Calculated properties

Compound  Symmetry  Theory  Result  lab value
KCuSe  I4/m  DD-r2SCANH with spin-orbit coupling  calculated VBM–CBM gap 1.00 eV  -
monoclinic Li3BeO(PO4)  P21, #4  r2SCAN  ΔE_f -2.60 eV atom⁻¹  -
orthorhombic LiLa2NiO5  Ima2, #46  r2SCAN  ΔE_f -2.71 eV atom⁻¹  -
trigonal Pb2AlBr7  P31m, #157  a fit to the RPA's screening (on r2SCAN's bands)  screening parameter μ 1.14 Å⁻¹  -
trigonal ZnMnS2  P3m1, #156  HSE06+D3  net magnetic moment μ 0.00 μ_B/atom  -
tetragonal MgCN2  I-4m2, #119  r2SCANh  net magnetic moment μ 0.00 μ_B/atom  -
trigonal Zr4HgF2  P-3m1, #164  r2SCAN  net magnetic moment μ 0.00 μ_B/atom  -
trigonal CuScTe2  P3m1, #156  r2SCAN  calculated VBM–CBM gap 0.43 eV  -
triclinic Li3BO3  P-1, #2  r2SCAN  calculated VBM–CBM gap 5.30 eV  -
hexagonal Hf3Co2PdSn3  P-62m, #189  r2SCAN  calculated density 11.40 g/cm^3; energy above the convex hull of competing phases 115 meV/atom; cohesive energy 5.12 eV atom⁻¹; total density of states (TDOS) at E_F 0.04 per eV per atom  -
cubic SrCoO3  -  r2SCAN+U  calculated density 5.77 g/cm^3; energy above the convex hull of competing phases 82 meV/atom; total density of states (TDOS) at E_F 0.22 per eV per atom  density 5.605 g/cm³ (perovskite, from unit-cell volume)
orthorhombic PbMoF5  Amm2, #38  r2SCAN  calculated density 4.85 g/cm^3; energy above the convex hull of competing phases 112 meV/atom; cohesive energy 4.30 eV atom⁻¹  -